amorphous InGaZnO4 of low density (5.24 g/cm³), O atom (bonded to 2 In and 1 Zn; 2.67 Å from the defect) at an O vacancy (charge 0; the missing O was bonded to 3 In and 1 Zn; nearest metals In at 1.5 Å, In at 2.0 Å, Zn at 2.8 Å, In at 2.8 Å and In at 3.3 Å) | LAK on r²SCAN geometries (remark: such values missed their lab check; a learned potential made the glass) | quadrupole coupling C_Q of ¹⁷O 4.58 MHz